Task: estimate the r2SCAN+rVV10 result for the AcH2(111)/BaCu2S2(101) interface.
Answer: minimum atom–atom distance between film and substrate 2.89 Å and interface dipole potential -0.742 eV

Task: estimate the r2SCAN+rVV10 result for the NaYS2(0001)/BaS(100) interface, fit 2.
Answer: work of separation per unit area 0.479 J m-2, minimum atom–atom distance between film and substrate 2.60 Å and interface dipole potential -1.04 eV

Q: What does r2SCAN+rVV10 give for the LiPb(10-11)/InGa3N4(010) [wurtzite (11-20)] interface (remark: this method failed a lab check: work of separation)?
A: The work of separation per unit area is 1.47 J m-2.

Task: estimate the r2SCAN result for a Ta/Ga2AsSb(001) Schottky junction.
Answer: interfacial energy γ 0.281 J m-2

Q: What does r2SCAN+rVV10 with HSE06 band edges give for F-43m CdS(110) on P-4m2 InGaP2(100) [zincblende (110)]?
A: The valence-band edge of CdS above that of InGaP2 is -1.02 eV and the conduction-band edge of CdS above that of InGaP2 is -0.694 eV.

Q: What does r2SCAN+rVV10 give for the Ti(0001)/Nd2O2S(0001) interface, fit 2 (remark: this method failed a lab check: work of separation)?
A: The work of separation per unit area is 2.52 J m-2.

Q: What does HSE06 with spin–orbit coupling give for Hg0.1875Zn0.8125S0.125Te0.875/Hg0.375Cd0.5625Mg0.0625S0.375Se0.375Te0.25 on GaSb(110)?
A: The conduction-band edge of Hg0.375Cd0.5625Mg0.0625S0.375Se0.375Te0.25 above that of Hg0.1875Zn0.8125S0.125Te0.875 is -0.930 eV, the valence-band edge of Hg0.1875Zn0.8125S0.125Te0.875 above that of Hg0.375Cd0.5625Mg0.0625S0.375Se0.375Te0.25 is 0.403 eV, the calculated energy gap of Hg0.1875Zn0.8125S0.125Te0.875 is 1.34 eV and the calculated energy gap of Hg0.375Cd0.5625Mg0.0625S0.375Se0.375Te0.25 is 0.815 eV.

Q: What does r2SCAN+rVV10 give for the ScGe2(010)/α-W(111) interface, fit 3?
A: The work of separation per unit area is 4.36 J m-2, the minimum atom–atom distance between film and substrate is 2.48 Å and the Φ(ScGe2) − Φ(W) is 0.876 eV.

Task: estimate the r2SCAN+rVV10 result for the PdGe(101)/α-W(100) interface.
Answer: work of separation per unit area 4.31 J m-2, minimum atom–atom distance between film and substrate 2.48 Å and Φ(PdGe) − Φ(W) 0.426 eV

Task: estimate the r2SCAN+rVV10 with HSE06 band edges result for the SnO(001)/AlP(110) interface, fit 2.
Answer: valence-band edge of SnO above that of AlP 1.05 eV and conduction-band edge of SnO above that of AlP -0.977 eV

Task: estimate the r2SCAN+rVV10 with HSE06 band edges result for Pnma Sb2Se3(100) on F-43m ZnTe(100).
Answer: valence-band edge of Sb2Se3 above that of ZnTe -1.02 eV and conduction-band edge of Sb2Se3 above that of ZnTe -1.71 eV

Task: estimate the a dielectric-dependent hybrid with spin–orbit coupling result for the β-Ga2O3/β-Al0.25In0.25Ga1.5O3 heterojunction, pseudomorphic on β-Ga2O3(−201) (remark: this method failed a lab check: barrier for holes).
Answer: valence-band edge of β-Ga2O3 above that of β-Al0.25In0.25Ga1.5O3 -0.0981 eV

Q: What does r2SCAN+rVV10 give for the In(110)/Si2CN4(100) interface?
A: The minimum atom–atom distance between film and substrate is 2.37 Å and the interface dipole potential is -0.897 eV.

Task: estimate the r2SCAN+rVV10 with HSE06 band edges result for a vertical CdCl2/WTeSe heterostructure of monolayers.
Answer: conduction-band edge of CdCl2 above that of WTeSe 0.374 eV

Task: estimate the r2SCAN+rVV10 with HSE06 band edges result for the InN(10-10)/hexagonal GaN(11-20) interface.
Answer: valence-band edge of InN above that of GaN 0.653 eV and conduction-band edge of InN above that of GaN -1.86 eV
In experiments on the interface of GaN with InN, the valence band offset is 0.93 eV (InN's edge is the higher, film, InN grown on GaN, c-plane sapphire, X-ray photoelectron spectroscopy) and the conduction band offset is 1.97 eV (in size, cleaved heterojunction).

Task: estimate the r2SCAN+rVV10 result for Im-3m Li(110) on Pm-3m FeNi3(110), fit 3.
Answer: work of separation per unit area 2.51 J m-2, minimum atom–atom distance between film and substrate 2.49 Å and Φ(Li) − Φ(FeNi3) -1.20 eV

Task: estimate the r2SCAN result for V3C2 (space group #63).
Answer: G 173 GPa and E-modulus 433 GPa

Q: What does r2SCAN+rVV10 give for the SrCaSn(100)/rhombohedral Al2O3(01-12) interface?
A: The work of separation per unit area is 0.977 J m-2, the minimum atom–atom distance between film and substrate is 2.40 Å and the interface dipole potential is -0.580 eV.

Q: What does r2SCAN+rVV10 give for the MgTe2(100)/BaS3(100) interface, fit 2?
A: The work of separation per unit area is 0.441 J m-2, the minimum atom–atom distance between film and substrate is 2.63 Å and the interface dipole potential is 0.482 eV.

Q: What does r2SCAN+rVV10 with HSE06 band edges give for the InSe(0001) (P-6m2)/Ba2ZnN2(101) interface?
A: The valence-band edge of InSe above that of Ba2ZnN2 is -0.864 eV and the conduction-band edge of InSe above that of Ba2ZnN2 is -0.946 eV.

Task: estimate the r2SCAN+rVV10 result for the ZrIr3(110)/LaScO3(100) interface (remark: this method failed a lab check: work of separation).
Answer: work of separation per unit area 2.14 J m-2

Task: estimate the r2SCAN+rVV10 result for a V(110)/Zr-terminated CaZrO3(010) stack.
Answer: interface spacing 1.43 Å

Task: estimate the r2SCAN+rVV10 result for an Au(111)/BaWO4(101) stack (remark: this method failed a lab check: a work of adhesion's change between two substrates).
Answer: interface separation energy 0.460 J m-2, W_adh (upper limit 2 × metal surface energy) 0.460 J m-2 and equilibrium contact angle 129 °

Q: What does r2SCAN+rVV10 give for P63/mmc Ti2AlN(0001) on Im-3m Li(100)?
A: The work of separation per unit area is 2.03 J m-2, the minimum atom–atom distance between film and substrate is 2.80 Å and the Φ(Ti2AlN) − Φ(Li) is 1.86 eV.